First-principles data

AlSc<sub>2</sub>Zn (P4/mmm), +3% biaxial strain in the (110) plane, other dimensions held; GGA-PBEsol; density of states within about 0.2 eV of the Fermi level 0.675 states/eV per atom; mean Fermi velocity 3.404 10⁵ m/s; energy relative to the unstrained cell 20.16 meV/atom; mean in-plane stress, positive in tension 5.414 GPa
NbSi<sub>2</sub>Ti (C2/m); HSE (remark: doubtful: it includes the strain energy of another functional's geometry); energy of formation -0.49 eV/atom
Ag<sub>2</sub>Al<sub>2</sub>SSe<sub>2</sub>Te (C2), -1% biaxial strain in the (001) plane; HSE; calculated smallest direct gap 2.367 eV
Cl<sub>6</sub>Na<sub>2</sub>RbY (R3); HSE; calculated smallest direct gap 6.857 eV